Simulation summary

methylated amorphous SiO2 (a model of SiOCH), with 2.8 Si-CH3 and 1.4 OH per nm², carrying the product of O-H* + Ru(EtCp)2 → O-Ru(EtCp)* + EtCpH, H2 adsorbed, lateral cell area: 1.45 nm² by HSE06-D3(BJ)//r²SCAN+rVV10 (remark: not checked against measurements; one patch of a glass that a learned potential made; the precursor's own reaction is doubtful; the slab may have a lower form) → molecular adsorption energy (negative if bound) -0.53 eV